DFT results

Task: estimate the HSE06 hybrid DFT result for Nb3VP4 in #156.
Answer: ΔEf -0.86 eV/atom

Q: What does DFT-LDA give for ZnSnBi2 in #122 (-0.75% uniaxial strain along [001])?
A: The near-Fermi-level density of states (DOS, window half-width ≈ 0.2 eV) is 0.115 states/eV per atom, the strain-induced change in total energy is 0.210 meV/atom and the tension-positive uniaxial stress is -0.275 GPa.